Simulation summary

Formula	Symmetry	System	Theory	Remark	Result
hexagonal Mg<sub>3</sub>Ga (11-20) surface	P-6m2, no. 187	t<sub>film</sub> = 7.9 Å	r2SCAN	-	mean nearest-neighbour distance 2.879 Å; separation of the film's two opposite outermost atomic planes 6.488 Å; shortest interatomic distance d<sub>min</sub> 2.696 Å
monoclinic CoCrS<sub>2</sub>Br<sub>2</sub>	P2<sub>1</sub>/m, no. 11	-	vdW-DF	-	magnetic moment 0.50 μB per atom
orthorhombic InGaAsSb	P222<sub>1</sub>, no. 17	Bi<sub>Sb</sub> center, 1-in-8 replacement	r2SCAN+SOC	doubtful: it includes the strain energy of another functional's geometry	substitutional energy 0.54 eV
perovskite NaCoF<sub>3</sub> (1 0 0) surface	-	t<sub>film</sub> = 5.6 Å	HSE06	not the ground state	largest atomic spin magnetic moment 2.666 Bohr magnetons